Crystal  Case  Functional  Remark  Bader charge on the attacked Si atom [e]  Bader charge on the leaving O atom [e]  Bader charge of the fluorine from the molecule [e]  Transferred-H Bader charge [e]
a-SiO2 (normal density, bond-switching model)  reaction Si-O + HF → Si-F + H-O of one molecule with one Si-O bond, state: pre-reaction complex, site: one bond selected for low TS energy, length: 1.62 Å, attacked Si neighbours: 4 O, leaving O neighbours: 2 Si, bond angle at leaving O: 122°  r2SCAN+rVV10  the glass is a bond-switching model  3.26  -1.62  -0.78  0.75